Simulation summary

V6Mo3W [Amm2]; optB88-vdW (remark: doubtful: it includes the strain energy of another functional's geometry); formation energy referenced to the I4/mmm phases of V$_3$W$_2$ and V$_3$Mo$_2$: 0.948 meV atom⁻¹